Task: estimate the r2SCAN+SOC result for a tantalum-for-hafnium substitution (TaHf) in HfIrCu₄ (F4̄3m, no. 216) (1/4 substitution).
Answer: energy of substitution 0.70 eV

Task: estimate the rSCAN result for Au substituting for Cu in Zr2CuS4 (I41/amd) (1 in 4) (remark: doubtful: it includes the strain energy of another functional's geometry).
Answer: energy of substitution 1.10 eV

Q: What does MACE-MPA-0 (machine-learned potential) give for an arsenic-for-selenium substitution (AsSe) in Ag₂HgSiS₂Se₂ (C2, no. 5) (1/8 substitution)?
A: The energy of substitution is 0.92 eV.

Task: estimate the optPBE-vdW result for a platinum-for-cobalt substitution (PtCo) in YCoSn (Pnma, no. 62) (1/8 substitution) (remark: doubtful: it includes the strain energy of another functional's geometry).
Answer: energy of substitution -1.49 eV

Task: estimate the TM result for Ga substituting for Zn (site 3 of 3) in CdZn5Te6 (P-4m2) (1 in 10) (remark: doubtful: it includes the strain energy of another functional's geometry).
Answer: energy of substitution 1.08 eV

Q: What does PBEsol give for Se substituting for S in AgCuHgSiS4 (I-4) (1 in 16)?
A: The energy of substitution is 0.34 eV.

Task: estimate the PBEsol result for a palladium-for-cobalt substitution (PdCo) in Co₂AlSi₂ (P3̄m1, no. 164) (1/12 substitution).
Answer: energy of substitution 0.46 eV

Q: What does r2SCAN give for a barium-for-lanthanum substitution (BaLa) in SrLa₂O₄ (Fd3̄m, no. 227) (1/8 substitution)?
A: The energy of substitution is 4.64 eV.

Q: What does r2SCAN-L give for Sb substituting for P (8-fold site) in MgY2Rh4P3 (C222) (1 in 9) (remark: doubtful: it includes the strain energy of another functional's geometry)?
A: The energy of substitution is 0.32 eV.

Q: What does HSE06 give for a tin-for-thallium substitution (SnTl) (site 1 of 2) in RbTlBr₃ (R3̄, no. 148) (1/6 substitution) (remark: doubtful: it includes the strain energy of another functional's geometry)?
A: The energy of substitution is -0.37 eV.

Task: estimate the mBEEF result for a titanium-for-niobium substitution (TiNb) in CsNbCl₆ (R3̄m, no. 166) (1/4 substitution).
Answer: energy of substitution 0.82 eV

Q: What does r2SCAN+SOC give for a sulfur-for-nitrogen substitution (SN) in Hf₆NO (P3̄1c, no. 163) (1/4 substitution) (remark: doubtful: it includes the strain energy of another functional's geometry)?
A: The energy of substitution is 1.65 eV.

Q: What does HSE06 give for a palladium-for-copper substitution (PdCu) in Heusler TiCu₂Al (1/16 substitution) (remark: doubtful: it includes the strain energy of another functional's geometry)?
A: The energy of substitution is -1.44 eV.

Task: estimate the PBEsol result for a germanium-for-tin substitution (GeSn) in Ba₂Ir₂SnSi (P4mm, no. 99) (1/4 substitution).
Answer: energy of substitution -0.55 eV

Task: estimate the MACE-MPA-0 (machine-learned potential) result for a copper-for-palladium substitution (CuPd) (site 1 of 3) in La₂Pd₄Ga₃Al (C222, no. 21) (1/12 substitution) (remark: doubtful).
Answer: energy of substitution 1.00 eV

Q: What does r2SCAN give for a sulfur-for-oxygen substitution (SO) (site 1 of 3) in LiBa₅Nb₄O₁₅ (R3̄m, no. 166) (1/15 substitution)?
A: The energy of substitution is 3.70 eV.

Task: estimate the PET-MAD-S 1.6 (machine-learned potential) result for Cs substituting for K (site 2 of 3) in RbK3Au2P2 (Pm) (1 in 12).
Answer: energy of substitution 0.15 eV

Task: estimate the r2SCAN+SOC result for a zirconium-for-tungsten substitution (ZrW) in delta-WC (1/18 substitution).
Answer: energy of substitution 1.00 eV

Q: What does r2SCAN+SOC give for a tungsten-for-zirconium substitution (WZr) in ScHfZr₂N (P2/m, no. 10) (1/12 substitution) (remark: doubtful: it includes the strain energy of another functional's geometry)?
A: The energy of substitution is 1.70 eV.

Q: What does HSE06 give for a fluorine-for-nitrogen substitution (F_N) in V₃Ga₂N (P4₁32, no. 213) (1/4 substitution)?
A: The energy of substitution is 1.01 eV.

Task: estimate the r2SCAN+SOC result for a tantalum-for-strontium substitution (TaSr) in SrYZn₂Ga₂ (C2/m, no. 12) (1/4 substitution).
Answer: energy of substitution 3.35 eV

Q: What does PBEsol give for Lu substituting for Ba in Ba2RuN2 (I4/mmm) (1 in 10)?
A: The energy of substitution is -0.72 eV.

Task: estimate the r2SCAN result for a sulfur-for-oxygen substitution (SO) (site 1 of 3) in Ba₅Co₅O₁₄ (P3̄m1, no. 164) (1/14 substitution) (remark: doubtful).
Answer: energy of substitution 1.76 eV

Q: What does HSE06 give for a hafnium-for-bismuth substitution (HfBi) in Na₂InBiI₆ (R3, no. 146) (1/4 substitution)?
A: The energy of substitution is -1.26 eV.

Q: What does PBEsol give for a niobium-for-hafnium substitution (NbHf) in Hf₂MnCo₃ (P6₃/mmc, no. 194) (1/12 substitution) (remark: not the ground state)?
A: The energy of substitution is 0.54 eV.

Task: estimate the HSE06 result for an antimony-for-lead substitution (SbPb) (site 2 of 4) in Pb₈STe₇ (P1̄, no. 2) (1/16 substitution).
Answer: energy of substitution 1.55 eV

Q: What does HSE06 give for Ag substituting for Sn (6-fold site) in Sn3As2Se6 (P-3) (1 in 9) (remark: doubtful: it includes the strain energy of another functional's geometry)?
A: The energy of substitution is 0.46 eV.

Task: estimate the r2SCAN result for an aluminum-for-cobalt substitution (AlCo) (8-fold site) in Co₅Si₃ (P6₃/mcm, no. 193) (1/20 substitution).
Answer: energy of substitution 0.47 eV

Task: estimate the LDA result for a beryllium-for-gallium substitution (BeGa) in NaCl-type GaN (1/27 substitution) (remark: doubtful: it includes the strain energy of another functional's geometry).
Answer: energy of substitution 0.64 eV

Task: estimate the r2SCAN result for an yttrium-for-lanthanum substitution (YLa) in La₃HfBi₅ (P6₃/mcm, no. 193) (1/12 substitution).
Answer: energy of substitution 0.71 eV

Task: estimate the LDA result for Li substituting for Zn in Ni3ZnC (Pm-3m) (1 in 8) (remark: doubtful: it includes the strain energy of another functional's geometry).
Answer: energy of substitution -0.30 eV

Q: What does vdW-DF give for an iron-for-manganese substitution (FeMn) in ilmenite-type NaMnCl₃ (1/6 substitution) (remark: doubtful: it includes the strain energy of another functional's geometry)?
A: The energy of substitution is 1.45 eV.